First-principles data

| formula | space group | method | result |
|---|---|---|---|
| FeCo<sub>3</sub> intermetallic | I4/mmm, tetragonal | r2SCAN | net magnetization 2.03 μB per atom |
| barium silver tin germanide (BaAg<sub>2</sub>SnGe) | I4mm, tetragonal | r2SCAN | unscreened intraband plasma energy 5.12 eV; lowest unscreened intraband plasma energy over electric-field directions 4.61 eV; lowest plasmon excitation energy 11.37 eV; solar absorptance of an opaque sample 48 %; luminous transmittance T<sub>lum</sub> for a 10 nm thin film 35 %; spectral extent of optical hyperbolicity 0.00 eV |
| scandium magnesium carbide (Sc<sub>2</sub>MgC) | P6<sub>3</sub>/mmc, hexagonal | r2SCAN | net magnetization 0.00 μB per atom |
| KZrVF7 | Pnna | r2SCAN+U | K/μ 1.54; compressional wave velocity 4.53 km/s; v<sub>t</sub> 2.67 km/s; average sound velocity 2.96 km/s; Debye temperature T<sub>D</sub> 365 K; κ<sub>min</sub> 0.94 W m-1 K-1 |